Computed values

r²SCAN predicts that the (100) surface of MnRu (Pm-3m) (ending in Mn over Ru and, on the other side, ending in Ru over Mn) has a mean surface excess energy per unit area of 2.46 J m-2 and a half the trace of the mean surface stress tensor (tensile positive) of 1.9 N/m.
r2SCAN+rVV10 gives ordered Hg₀.₅Cd₀.₅Te(301̄) surface (No. 8) (top layer half a layer of HgCdTe₂, then HgCdTe₂) a mean surface excess energy per unit area of 0.36 J m-2, a position of filled surface states above the valence band edge of 0.20 eV and a half the trace of the mean surface stress tensor (tensile positive) of 0.2 N/m.
r²SCAN gives SrGa₄(001) surface (No. 139) (top layer Sr, then Ga and, on the other side, top layer Ga, then 2 Ga) a mean surface excess energy per unit area of 0.97 J m-2 and a half the trace of the mean surface stress tensor (tensile positive) of -0.1 N/m.
r²SCAN predicts that Ti₂PtAuAl₂(101̄0) surface (No. 187) (top layer AuAl, then 2 Ti and, on the other side, top layer PtAl, then 2 Ti) has a mean surface excess energy per unit area of 2.11 J m-2 and a half the trace of the mean surface stress tensor (tensile positive) of 4.1 N/m.
r²SCAN predicts that Nb₅Bi(130) surface (No. 65) (top layer Nb, then Nb and Nb₂Bi and, on the other side, top layer Nb, then Nb₂Bi) has a mean surface excess energy per unit area of 1.82 J m-2 and a half the trace of the mean surface stress tensor (tensile positive) of 3.0 N/m.
r²SCAN predicts that Ti₃NiAl₂O(100) surface (No. 227) (top layer 4 Ti, then Ti and, on the other side, top layer Ti, then 2 Al) has a mean surface excess energy per unit area of 2.31 J m-2 and a half the trace of the mean surface stress tensor (tensile positive) of 1.1 N/m.
r²SCAN predicts that Ho₂Ni₂Pb(001) surface (No. 65) (top layer 2 Ho, then Ni₂Pb and, on the other side, top layer Ni₂Pb, then 2 Ho) has a mean surface excess energy per unit area of 1.46 J m-2 and a half the trace of the mean surface stress tensor (tensile positive) of 1.0 N/m.
r²SCAN gives the (101) surface of Li2CuO2 (Immm) (ending in Li over O and, on the other side, ending in Cu over Li) a mean surface excess energy per unit area of 1.16 J m-2, a lowest empty surface level below the bottom of the conduction band of 0.67 eV and a half the trace of the mean surface stress tensor (tensile positive) of 1.2 N/m.
r²SCAN gives SnP(001) surface (No. 107) (top layer P, then Sn and, on the other side, top layer Sn, then P) a mean surface excess energy per unit area of 0.66 J m-2 and a half the trace of the mean surface stress tensor (tensile positive) of -1.9 N/m.
r²SCAN predicts that La₂RhN₃(011) surface (No. 71) (top layer N, then Rh and, on the other side, top layer La, then N) has a mean surface excess energy per unit area of 1.57 J m-2 and a half the trace of the mean surface stress tensor (tensile positive) of 2.4 N/m.
r²SCAN predicts that ZrNiAl(0001) surface (No. 189) (top layer Ni₂Al₃, then Zr₃Ni and, on the other side, top layer Zr₃Ni, then Ni₂Al₃) has a mean surface excess energy per unit area of 2.17 J m-2 and a half the trace of the mean surface stress tensor (tensile positive) of 2.6 N/m.
r2SCAN+rVV10 gives the (01-1) surface of (O2)PdF5 (P1) (ending in F over F, F and O2Pd and, on the other side, ending in F over F and O2Pd) a mean surface excess energy per unit area of 0.23 J m-2 and a half the trace of the mean surface stress tensor (tensile positive) of 0.2 N/m.
r²SCAN gives Cu₅Sn₂S₇(201̄) surface (No. 5) (top layer Cu, then S and, on the other side, top layer S, then Cu and S) a mean surface excess energy per unit area of 0.49 J m-2 and a half the trace of the mean surface stress tensor (tensile positive) of -0.1 N/m.
r²SCAN gives FeIr₇(100) surface (No. 225) (top layer 4 Ir, then FeIr₃ and, on the other side, top layer FeIr₃, then 4 Ir) a mean surface excess energy per unit area of 3.10 J m-2 and a half the trace of the mean surface stress tensor (tensile positive) of 3.5 N/m.
r²SCAN predicts that the (111) surface of Heusler Ni2HfAl (Fm-3m) (ending in Hf over Ni and, on the other side, ending in Ni over Al) has a mean surface excess energy per unit area of 2.28 J m-2 and a half the trace of the mean surface stress tensor (tensile positive) of 4.2 N/m.
r²SCAN gives Cr₃IrN(111) surface (No. 221) (top layer Cr₃Ir, then N and, on the other side, top layer N, then Cr₃Ir) a mean surface excess energy per unit area of 2.42 J m-2 and a half the trace of the mean surface stress tensor (tensile positive) of 0.5 N/m.
r²SCAN predicts that Co₈Zn(110) surface (No. 139) (top layer 3 Co, then 3 Co and, on the other side, top layer Co₂Zn, then 3 Co) has a mean surface excess energy per unit area of 2.15 J m-2 and a half the trace of the mean surface stress tensor (tensile positive) of 2.2 N/m.
r²SCAN gives AuBe5-type ZrCu₅(111) surface (top layer Cu, then Cu and Zr and, on the other side, top layer 3 Cu, then Zr) a mean surface excess energy per unit area of 1.75 J m-2 and a half the trace of the mean surface stress tensor (tensile positive) of 1.3 N/m.
r²SCAN predicts that Mg₄PdPt₂Ag(011̄2) surface (No. 166) (top layer PdAg, then 2 Mg and, on the other side, top layer 2 Mg, then 2 Pt) has a mean surface excess energy per unit area of 1.30 J m-2 and a half the trace of the mean surface stress tensor (tensile positive) of 1.4 N/m.
r²SCAN predicts that ordered Hf₀.₈₇₅Zr₀.₁₂₅O₂(001) surface (No. 2) (top layer 2 O, then 2 Hf, 2 O, 2 O, 2 Hf, 2 O, 2 O and HfZr and, on the other side, top layer 2 O, then HfZr) has a mean surface excess energy per unit area of 1.60 J m-2, a position of filled surface states above the valence band edge of 0.18 eV and a half the trace of the mean surface stress tensor (tensile positive) of 1.7 N/m.
r²SCAN predicts that the (0001) surface of Fe3Al9Si (P63/mmc) (ending in Si over 3 Al and, on the other side, ending in 3 Al over Fe3Al3) has a mean surface excess energy per unit area of 1.46 J m-2 and a half the trace of the mean surface stress tensor (tensile positive) of 1.9 N/m.
r²SCAN gives PrRh₂Ge₂(101) surface (No. 139) (top layer Pr, then Rh and, on the other side, top layer Rh, then Ge) a mean surface excess energy per unit area of 1.61 J m-2 and a half the trace of the mean surface stress tensor (tensile positive) of 1.1 N/m.
r²SCAN predicts that ScCrPd₆(100) surface (No. 123) (top layer ScCrPd₂, then 4 Pd and, on the other side, top layer 4 Pd, then ScCrPd₂) has a mean surface excess energy per unit area of 1.74 J m-2 and a half the trace of the mean surface stress tensor (tensile positive) of 1.7 N/m.
r²SCAN predicts that Ca₃Ni₄In₄(211) surface (No. 217) (top layer In, then 2 In and, on the other side, top layer CaNiIn, then 2 Ni) has a mean surface excess energy per unit area of 1.10 J m-2 and a half the trace of the mean surface stress tensor (tensile positive) of 0.9 N/m.
r²SCAN predicts that Ni₃PtSi₄(011) surface (No. 6) (top layer 2 Si, then 2 Ni and, on the other side, top layer Si, then Si and NiPt) has a mean surface excess energy per unit area of 1.58 J m-2 and a half the trace of the mean surface stress tensor (tensile positive) of 0.4 N/m.
r²SCAN predicts that Ba₂LaBiO₆(100) surface (No. 12) (top layer 2 O, then LaBi and, on the other side, top layer O, then 2 Ba) has a mean surface excess energy per unit area of 0.92 J m-2, a position of filled surface states above the valence band edge of 0.61 eV, a lowest empty surface level below the bottom of the conduction band of 0.91 eV and a half the trace of the mean surface stress tensor (tensile positive) of 0.8 N/m.
r2SCAN+rVV10 predicts that ordered GeSe₁.₅S₀.₅(401̄) surface (No. 8) (top layer Se, then Se and, on the other side, top layer Se, then S) has a mean surface excess energy per unit area of 0.14 J m-2 and a half the trace of the mean surface stress tensor (tensile positive) of 0.0 N/m.
r²SCAN predicts that the (10-10) surface of ZrAgAl (P-6m2) (ending in Ag over Al and, on the other side, ending in Zr over Al) has a mean surface excess energy per unit area of 1.86 J m-2 and a half the trace of the mean surface stress tensor (tensile positive) of 1.1 N/m.
r²SCAN gives the (310) surface of Pb4ZrTi3O12 (I4mm) (ending in half a plane of O over Pb and, on the other side, ending in half a plane of O over Pb2Ti2O2) a mean surface excess energy per unit area of 0.89 J m-2 and a half the trace of the mean surface stress tensor (tensile positive) of 0.8 N/m.
r²SCAN gives IrAu₄Zn₅(100) surface (No. 123) (top layer IrAu₃ (out of IrAu₄), then 5 Zn and, on the other side, top layer Au (out of IrAu₄), then 5 Zn) a mean surface excess energy per unit area of 1.37 J m-2 and a half the trace of the mean surface stress tensor (tensile positive) of 1.7 N/m.
r²SCAN gives Co₃Ni₄(001) surface (No. 139) (top layer Ni, then Co and Co and, on the other side, top layer Ni, then Co and Ni) a mean surface excess energy per unit area of 2.51 J m-2 and a half the trace of the mean surface stress tensor (tensile positive) of 1.5 N/m.
r²SCAN gives Ta₄C₃N(100) surface (No. 221) (top layer Ta₂C₂, then Ta₂CN and, on the other side, top layer Ta₂CN, then Ta₂C₂) a mean surface excess energy per unit area of 1.57 J m-2 and a half the trace of the mean surface stress tensor (tensile positive) of 4.4 N/m.